Calculated properties

r2SCAN+U run on LiFeTiO4 in Imma finished: mass density = 3.91 g/cm³, formation energy with respect to competing phases = 36 meV per atom
r2SCAN+rVV10 run on tetragonal CsReCl₅ in #123 finished: mass density = 3.56 g/cm³, cohesive energy = 3.44 eV/atom